Simulation summary

We ran r2SCAN+rVV10 on Ga2In2STe2Se (Pm) (remark: doubtful: it includes the strain energy of another functional's geometry) and found that its alloy formation enthalpy from the Pm parent compounds In2Ga2SSe3 and In2Ga2STe3 is -3.456 meV per atom.